bare TiN(100) slab, reaction Ru(cymene)(chd) → Ru(chd)* + cymene* (Ru(cymene)(chd) = (1,3-cyclohexadiene)(p-cymene)ruthenium) at a full inhibitor layer of acetylacetone (enol) (bound by Hacac → C5H7O2* + ½ H2; 3.4 per nm²), less one molecule per cell,, lateral cell area: 1.78 nm²
functional: r2SCAN+rVV10
remark: not checked against measurements; from a constrained structure, not a true saddle
ETS relative to the separated reactants: 4.43 eV
ΔE‡ shift of the TS level by the inhibitor (inhibited − uninhibited, best site on each): 4.61 eV

clean Ru(0001), reaction [C4H9S]* + AlH3(NMe3) → H* + [C4H9S]AlH2(NMe3) (AlH3(NMe3) = trihydrido(trimethylamine)aluminium) at a full inhibitor layer of butanethiol (bound by BuSH → C4H9S* + ½ H2; 5.7 per nm²), cell footprint 1.57 nm², gas pressure set to 10 Pa
functional: transition-state theory on rev-vdW-DF2//r2SCAN+rVV10
remark: not checked against measurements; from a constrained structure, not a true saddle; other bonds change too; the top may be a constrained point on the way into the layer; with estimated vibrations
base-10 logarithm of the per-site net rate in s⁻¹ at 150 °C, assuming no competing reactions: -28.3
base-10 logarithm of the per-site net rate in s⁻¹ at 250 °C, assuming no competing reactions: -22.9
base-10 logarithm of the per-site net rate in s⁻¹ at 350 °C, assuming no competing reactions: -19.2

amorphous HfO2 film surface with an areal OH density of 6.7/nm², GeCl4 adsorbed, lateral cell area: 1.19 nm²
functional: optB88-vdW//r2SCAN+rVV10
remark: not checked against measurements; one patch of a glass that a learned potential made
energy change on adsorption of the intact molecule (negative if bound): -1.19 eV

clean W(110), reaction WF6 → WF5* + F* at a full inhibitor layer of bis(dimethylamino)dimethylsilane (bound by SiMe2(NMe2)2 → SiC4H12N* + C2H6N*; 1.3 per nm²), cell footprint 1.48 nm², gas pressure set to 10 Pa
functional: transition-state theory on rev-vdW-DF2//r2SCAN+rVV10
remark: not checked against measurements; from a constrained structure, not a true saddle; the inhibitors move aside, over an unknown barrier; the top may be a constrained point on the way into the layer; with estimated vibrations
log10 of the rate constant from the adsorbed state in s⁻¹ at 400 °C: 5.3

amorphous SiO2 film surface with an areal OH density of 4.1/nm², reaction O-[C3H9Si]* + GaMe3 → O-GaMe2* + [C3H9Si]Me (GaMe3 = trimethylgallium) at a full inhibitor layer of (dimethylamino)trimethylsilane (bound by SiMe3(NMe2) + H* → SiC3H9* + C2H7N; 2.8 per nm²), cell footprint 1.45 nm², gas pressure set to 10 Pa
functional: transition-state theory on optB88-vdW//r2SCAN+rVV10
remark: not checked against measurements; one patch of a glass that a learned potential made; the slab has a lower form; with estimated vibrations
base-10 logarithm of the per-site net rate in s⁻¹ at 150 °C, assuming no competing reactions: -22.6
base-10 logarithm of the per-site net rate in s⁻¹ at 250 °C, assuming no competing reactions: -18.8
base-10 logarithm of the per-site net rate in s⁻¹ at 350 °C, assuming no competing reactions: -16.3

clean Cu(111), trichloro(cyclopentadienyl)hafnium adsorbed on a full inhibitor layer of acetic acid (bound by AcOH → C2H3O2* + ½ H2; 6.7 per nm²), lateral cell area: 1.48 nm²
functional: rev-vdW-DF2//r2SCAN+rVV10
remark: not checked against measurements
energy change on adsorption of the intact molecule (negative if bound): -0.37 eV